Calculated properties

scalar-relativistic r²SCAN gives a pair of neutral Ne and Ga atoms in vacuum (lowest state identified, spin-unrestricted SCF) an expectation value of S² (2.8 Å apart) of 0.76.

scalar-relativistic r²SCAN predicts that a pair of neutral B and Fe atoms in vacuum (lowest state identified, spin-unrestricted SCF) has an expectation value of S² (0.35 Å apart) of 0.75, an expectation value of S² (0.4 Å apart) of 0.75, an expectation value of S² (0.45 Å apart) of 0.75, an expectation value of S² (0.5 Å apart) of 0.75, an expectation value of S² (0.6 Å apart) of 0.75 and an expectation value of S² (0.7 Å apart) of 0.75.

scalar-relativistic r²SCAN predicts that an isolated pair of neutral Mg and Sb atoms (lowest electronic state found, spin-unrestricted) has an expectation value of S² (0.2 Å apart) of 0.75, an expectation value of S² (0.25 Å apart) of 0.75, an expectation value of S² (0.3 Å apart) of 3.76, an expectation value of S² (0.35 Å apart) of 0.75, an expectation value of S² (0.45 Å apart) of 0.75 and an expectation value of S² (0.5 Å apart) of 0.75.

scalar-relativistic r²SCAN gives an isolated pair of neutral Br and Ba atoms (lowest electronic state found, spin-unrestricted) an expectation value of S² (0.7 Å apart) of 1.31, an expectation value of S² (0.8 Å apart) of 0.75, an expectation value of S² (0.9 Å apart) of 0.75, an expectation value of S² (1 Å apart) of 0.75, an expectation value of S² (1.1 Å apart) of 1.25 and an expectation value of S² (1.2 Å apart) of 3.76.

scalar-relativistic r²SCAN predicts that a pair of neutral Pt and Au atoms in vacuum (lowest state identified, spin-unrestricted SCF) has an expectation value of S² (0.45 Å apart) of 1.78, an expectation value of S² (0.5 Å apart) of 0.76, an expectation value of S² (0.6 Å apart) of 0.75, an expectation value of S² (0.7 Å apart) of 0.76, an expectation value of S² (0.8 Å apart) of 0.76 and an expectation value of S² (0.9 Å apart) of 0.76.

scalar-relativistic r²SCAN predicts that a pair of neutral Cd and Bi atoms in vacuum (lowest state identified, spin-unrestricted SCF) has an expectation value of S² (1.5 Å apart) of 0.76, an expectation value of S² (1.6 Å apart) of 0.76, an expectation value of S² (1.8 Å apart) of 0.76, an expectation value of S² (2 Å apart) of 0.76, an expectation value of S² (2.2 Å apart) of 0.76 and an expectation value of S² (2.4 Å apart) of 0.76.

scalar-relativistic r²SCAN gives an isolated pair of neutral Y and Xe atoms (lowest electronic state found, spin-unrestricted) an expectation value of S² (3.75 Å apart) of 1.22.

scalar-relativistic r²SCAN predicts that an isolated pair of neutral Mn and As atoms (lowest electronic state found, spin-unrestricted) has an expectation value of S² (0.6 Å apart) of 0.00, an expectation value of S² (0.7 Å apart) of 0.00, an expectation value of S² (0.8 Å apart) of 2.00, an expectation value of S² (0.9 Å apart) of 2.00, an expectation value of S² (1 Å apart) of 2.01 and an expectation value of S² (1.1 Å apart) of 0.43.